According to r²SCAN with hybrid band edges, amorphous Si0.6In0.4O1.8 on 4H-SiC (remark: a learned potential made the glass; this method failed a lab check: barrier for electrons) has a conduction band offset (insulator relative to the semiconductor) of -0.571 eV.

According to r2SCAN, Nb3Ir on ZnO(10-10) has an interfacial energy of 0.57 J m⁻².

According to r²SCAN+rVV10 with HSE06 band edges, Pnma CaTiO3 (010) contacted by Pnnm Pd2B (101) (remark: this method failed a lab check: a barrier's change between two metals on one substrate) has a φ_Bn of 1.29 eV and a φ_Bp of 2.63 eV.

According to HSE06 + SOC, GaAs0.5P0.5/In0.0625Al0.9375As0.3125P0.6875 on GaP(001) has a conduction band offset (second layer relative to the first layer) of -0.552 eV, a valence band offset (first layer relative to the second layer) of 0.638 eV, a theoretical bandgap of the first layer of 1.816 eV and a theoretical bandgap of the second layer of 1.902 eV.

According to r²SCAN+rVV10, Pnma Co2Si(001) on Fm-3m Ir(111) has an interfacial work of separation of 4.72 J m⁻², a minimum distance across the interface d_min of 2.37 angstrom and a contact potential difference Φ(film) − Φ(substrate) of -0.89 eV.

According to r²SCAN+rVV10, a Pm-3m LaAlO3 (110)/P-4m2 CdZnTe2 (100) [zincblende (110)] stack has an interfacial work of separation of 0.41 J m⁻², a minimum distance across the interface d_min of 2.24 angstrom and an interface dipole potential step ΔV of -0.66 eV.

At the r²SCAN+rVV10 level, P6/mmm TaB2(0001) on Pbcn BiVO4(010) (remark: this method failed a lab check: work of separation) shows an interfacial work of separation of 2.71 J m⁻².

At the dielectric-dependent PBE0 level, the GaN–Hf0.6Sc0.4O1.1N0.47 interface (remark: a learned potential made the glass) shows a theoretical energy gap of the insulator of 4.218 eV.

At the r²SCAN+rVV10 with HSE06 band edges level, the Fd-3m Si (100)/P4_2/nmc HfO2 (001) interface shows a valence band offset (film relative to the substrate) of 4.28 eV and a conduction band offset (film relative to the substrate) of -0.91 eV. In the lab, the interface of Si with HfO2 shows a valence band offset of 3.1 eV (in size, film, XPS) and a conduction band offset of 1.47 eV (HfO2's edge is the higher, film, XPS).

At the HSE06 level, Al_Ge at the GaAs/Ge(110) heterointerface (1.46×10¹⁴ cm⁻²) shows an energy of segregation from the germanium interior to the interface of -0.21 eV.

At the r2SCAN level, a-SiO2/largely crystalline HfO2 with a layer of (Lu,Ti)O_x, Lu:Ti = 50:50 (remark: a learned potential made the glass) shows a threshold-voltage change (ΔV_TH) of -0.128 V, an additional thickness of 2.427 angstrom and an energy per cation relative to the crystalline oxide of 0.122 eV.

According to r²SCAN+rVV10 with HSE06 band edges, a WTe2/MoTeS van der Waals heterostructure (remark: unreliable, as it has next to no gap; this method failed a lab check: barrier for holes) has a valence band offset (bottom layer relative to the top layer) of -1.356 eV.

At the r²SCAN+rVV10 level, the I-42d AgAlTe2 (110)/I-42d AgGaTe2 (110) interface (remark: not checked against measurements) shows a valence band offset (film relative to the substrate) of -0.25 eV and a conduction band offset (film relative to the substrate) of 0.71 eV.

At the r²SCAN+rVV10 level, I4/mmm Pt2Si(112) on P-4m2 InGaSb2(100) [zincblende (110)] (remark: this method failed a lab check: work of separation) shows an interfacial work of separation of 1.61 J m⁻².

According to r2SCAN, the GaN–Hf0.6La0.4O1.8 interface (remark: a learned potential made the glass) has a mass density of the insulator of 7.774 g/cc and a high-frequency dielectric constant of the insulator of 4.109.

According to r2SCAN, Nb3Ir on O-terminated diamond (100) has an interfacial energy of -3.60 J m⁻².

According to r²SCAN with HSE06 band edges, PtV on amorphous ZrO2 (remark: a learned potential made the glass; doubtful) has a φ_Bp of 3.606 eV.

According to r²SCAN+rVV10 with HSE06 band edges, Pmc2_1 ScAlN2 (110) [wurtzite (10-10)] contacted by Fm-3m CoSi2 (111) (remark: this method failed a lab check: a barrier's change between two metals on one substrate) has a φ_Bn of 1.44 eV and a φ_Bp of 2.77 eV.

According to r²SCAN+rVV10 with HSE06 band edges, the BaF2 (111)–TiAl (101) interface has a φ_Bn of 2.50 eV.

At the r2SCAN level, Sb_Si substitutional impurity at the WSi2(110)∥Si(001) interface (1.12×10¹⁴ cm⁻²) (remark: a nearly equal site gives another shift; the reference site may not be converged; an idealized interface; this method failed its lab check) shows an energy of segregation from the silicon interior to the interface of -0.89 eV, a segregation energy E_seg from the WSi2 interior of -2.45 eV and a partitioning energy (bulk WSi2 minus bulk Si) of 1.55 eV.

According to r²SCAN+rVV10, a Fm-3m NiSi2 (111)/Pmmn CuTe (001) stack has an interfacial work of separation of 0.48 J m⁻², a minimum distance across the interface d_min of 2.77 angstrom and a contact potential difference Φ(film) − Φ(substrate) of 0.02 eV.

At the a dielectric-dependent hybrid + SOC level, the La0.5Bi0.5Al0.75Y0.25O3/LaAlO3 heterojunction, (001) orientation, at the in-plane lattice constant of LaAlO3 shows a valence band offset (first layer relative to the second layer) of 1.000 eV, a theoretical bandgap of the first layer of 3.599 eV and a theoretical bandgap of the second layer of 5.680 eV.

According to r²SCAN+rVV10, Fm-3m GeTe(100) on Fm-3m ZrO2(111) has an interfacial work of separation of 0.44 J m⁻², a minimum distance across the interface d_min of 1.90 angstrom and an interface dipole potential step ΔV of 0.75 eV.

At the r²SCAN+rVV10 with HSE06 band edges level, Au(001) on LaScO3(100) (orthorhombic perovskite structure) shows a φ_Bn of 2.97 eV.

According to r²SCAN+rVV10 with HSE06 band edges, the Fm-3m ZrO2 (111)/P-42_1m BaS3 (100) interface has a valence band offset (film relative to the substrate) of -2.21 eV and a conduction band offset (film relative to the substrate) of 0.33 eV.

According to dielectric-dependent PBE0, the 3C-SiC–Dy2Si2O7 interface (remark: a learned potential made the glass; this method failed its lab check; 4f levels left out) has a theoretical energy gap of the insulator of 7.259 eV.

At the r²SCAN with HSE06 band edges level, crystalline Pt3Au on amorphous Al2O3 with 2 O/nm² between them (remark: a learned potential made the glass; doubtful) shows a φ_Bp of 2.717 eV.

At the r2SCAN level, HfO2 with a largely disordered AlMg metal gate, interfacial oxygen 4.5 nm⁻² (remark: a learned potential made the glass) shows an electrode work function (WF) after interface cleavage of 3.936 eV.

According to r2SCAN, crystalline Ta3AlC4 on amorphous Al2O3 (remark: a learned potential made the glass; this method failed its lab check) has a WF_eff of 3.883 eV.

According to r²SCAN+rVV10, an I4_1/amd HfSiO4 (101)/I-42m Ag2ZnSnS4 (103) stack has an interfacial work of separation of 1.22 J m⁻², a minimum distance across the interface d_min of 2.02 angstrom and an interface dipole potential step ΔV of -0.87 eV.

According to r2SCAN, germanium in ruthenium has a concentration coefficient of the stacking fault energy (SFE) of -37.268 mJ/m² per at.%, a stacking fault energy at zero solute concentration of 702.062 mJ/m² and a volume increase per atom of solute in solid solution of 0.906 Å3.

According to r²SCAN+rVV10, a P2_1 HfZrO4 (10-2)/P4/mmm TiAl (101) stack (remark: this method missed its lab check) has a cross-plane DC dielectric constant of the film of 20.8.